According to r²SCAN+rVV10, La2MgCoBi (P4/mmm) has a nearest-neighbour Mg–Co distance of 2.50 Å, a nearest-neighbour La–Co distance of 2.58 Å and a nearest-neighbour La–Bi distance of 3.59 Å.
According to DFT-r2SCAN, tetragonal TiMoAl2 (P4/mmm) has a nearest-neighbour Al–Al distance of 2.71 Å and a nearest-neighbour Ti–Mo distance of 2.71 Å.
At the DFT-r2SCAN level, HfTi4N6 (Cmcm) shows a nearest-neighbour Ti–N distance of 1.97 Å and a nearest-neighbour Hf–N distance of 2.16 Å.
According to r²SCAN+rVV10, KPbNpCl6 (P-31c) has a nearest-neighbour Np–Cl distance of 2.75 Å, a nearest-neighbour Pb–Cl distance of 2.89 Å and a nearest-neighbour K–Cl distance of 3.10 Å.
According to DFT-r2SCAN, tetragonal Sr4Ti3IrO12 (P4/m) has a nearest-neighbour Ti–O distance of 1.93 Å, a nearest-neighbour Ir–O distance of 1.97 Å and a nearest-neighbour Sr–O distance of 2.64 Å.
At the r²SCAN+U level, rhombohedral In2GaNpCl6 (R3) shows a nearest-neighbour Np–Cl distance of 2.74 Å, a nearest-neighbour Ga–Cl distance of 2.99 Å and a nearest-neighbour In–Cl distance of 3.04 Å.
At the r²SCAN+U level, orthorhombic MgNiPdO4 (Imma) shows a nearest-neighbour Mg–O distance of 1.94 Å, a nearest-neighbour Pd–O distance of 2.00 Å and a nearest-neighbour Ni–O distance of 2.04 Å.
According to DFT-r2SCAN, cubic FeCoRuGe (F-43m) has a nearest-neighbour Co–Ge distance of 2.53 Å, a nearest-neighbour Fe–Co distance of 2.53 Å and a nearest-neighbour Fe–Ru distance of 2.53 Å.
According to DFT-r2SCAN, tetragonal RuAgSn4 (I4/mcm) has a nearest-neighbour Ru–Sn distance of 2.82 Å and a nearest-neighbour Ru–Ag distance of 2.86 Å.
At the DFT-r2SCAN level, monoclinic LaCu2As2O4Se2 (C2/m) shows a nearest-neighbour As–O distance of 1.73 Å, a nearest-neighbour Cu–Se distance of 2.43 Å and a nearest-neighbour La–O distance of 2.45 Å.
According to DFT-r2SCAN, Sr2MgPd3Sn4 (P-4m2) has a nearest-neighbour Pd–Sn distance of 2.67 Å, a nearest-neighbour Mg–Sn distance of 2.80 Å and a nearest-neighbour Sr–Sn distance of 3.49 Å.
According to DFT-r2SCAN, stannite Cu2MnGeSe4 has a nearest-neighbour Cu–Se distance of 2.40 Å, a nearest-neighbour Ge–Se distance of 2.41 Å and a nearest-neighbour Mn–Se distance of 2.55 Å.
At the DFT-r2SCAN level, trigonal PdIrF6 (P-31c) shows a nearest-neighbour Ir–F distance of 1.94 Å and a nearest-neighbour Pd–F distance of 2.18 Å.
At the DFT-r2SCAN level, monoclinic Sc2MgAg6 (C2/m) shows a nearest-neighbour Ag–Ag distance of 2.85 Å, a nearest-neighbour Mg–Ag distance of 2.86 Å and a nearest-neighbour Sc–Ag distance of 2.88 Å.
According to DFT-r2SCAN, CmPt2 (Fd-3m) has a nearest-neighbour Pt–Pt distance of 2.72 Å and a dNN(Cm–Pt) of 3.19 Å.
At the DFT-r2SCAN level, orthorhombic TaNb6Ru5 (Cmmm) shows a nearest-neighbour Nb–Ru distance of 2.73 Å and a nearest-neighbour Ta–Nb distance of 2.74 Å.